At the r2SCAN+rVV10 level, PbCd2Br6 (R-3m, No. 166) shows a density of 5.50 g/cm³, an energy above competing phases of 32 meV/atom and a cohesive energy of 2.65 eV/atom.
At the DFT (r2SCAN) level, YHf2Au7 (P4/nmm, No. 129) shows a net magnetic moment of 0.0 μB/atom.
At the DFT (r2SCAN) level, a He interstitial defect (He(i)) in Ta6Ir2Pt5Sn7 (P1, No. 1) shows a change of the cell's net moment with one He atom added of 0.00 μB.
At the DFT (r2SCAN) level, Zr5In4 (P4/mmm, No. 123) shows a density of 7.62 g/cm³, an energy above competing phases of 23 meV/atom, a cohesive energy of 4.61 eV/atom and a states at Fermi level of 0.68 per eV per atom.
At the r2SCAN+rVV10 level, the (211) facet of Ba2PbTiO6 (Fm-3m, No. 225) shows a surface energy of 1.2 J/m2.
At the DFT (r2SCAN) level, Sc6In2N5 (P6_3/mmc, No. 194) shows a shear modulus of 87 GPa and a Young's modulus of 217 GPa.
At the DFT (r2SCAN) level, Ni2GaSi3 (Pn-3m) shows a bulk modulus of 163 GPa.
According to r2SCAN+rVV10, harmonic, MgBe2Te2Se (P3m1, No. 156) has a lowest optical phonon at Γ (negative if imaginary) by r2SCAN of 23 cm⁻¹, a highest phonon at Γ without the LO shift by r2SCAN of 528 cm⁻¹, a lowest phonon among the waves that double the cell (negative if imaginary) by r2SCAN of 10 cm⁻¹, a most imaginary phonon (negative, or 0 if there is none) by r2SCAN of 0 cm⁻¹, a top of the phonon spectrum by r2SCAN of 532 cm⁻¹ and a mean phonon frequency by r2SCAN of 250 cm⁻¹.